When CaWO4 in I41/a is calculated with HSE06, the magnetization M is 0.00 μB/atom.